First-principles data

cubic BaTiO3 in Pm-3m, -0.8% biaxial strain in the (001) plane by rigid-ion Morse (force field) => energy relative to the unstrained cell 1.096 meV/atom, mean in-plane stress, positive in tension -1.730 GPa
C₆PbSi₅ in P3m1, +1.6% biaxial (101̄0) strain at constant perpendicular cell length by DFT-PBEsol => energy relative to the unstrained cell 8.410 meV/atom, mean in-plane stress, positive in tension 7.422 GPa
HfO₆PbSrTi in I4̄, biaxially strained by -2% in the (100) plane by MACE-MPA-0 (machine-learned potential) => energy relative to the unstrained cell 10.87 meV/atom, mean in-plane stress, positive in tension -6.798 GPa
MgZnSn2O6 in R3, +2% biaxial strain in the (0001) plane by PBE+D3 => energy relative to the unstrained cell 9.377 meV/atom, mean in-plane stress, positive in tension 6.245 GPa
molybdenum tungsten oxide MoWO₆ in P4/mmm, biaxially strained by +0.5% in the (001) plane by DFT-PBE => energy relative to the unstrained cell 1.118 meV/atom, mean in-plane stress, positive in tension 2.942 GPa
GeO₈SiSn₂ in Imm2, biaxially strained by -3.6% in the (001) plane by rigid-ion Morse (force field) => energy relative to the unstrained cell 40.44 meV/atom, mean in-plane stress, positive in tension -18.22 GPa
wurtzite BAs in P63mc, +1.2% biaxial strain in the (0001) plane by DFT-PBEsol => energy relative to the unstrained cell 4.531 meV/atom, mean in-plane stress, positive in tension 4.398 GPa
Y2PCl3 in P4/mmm, +3% uniaxial strain along [110], other dimensions held by PET-MAD-S 1.6 (machine-learned potential) => energy relative to the unstrained cell 7.971 meV/atom, uniaxial stress, positive in tension 3.087 GPa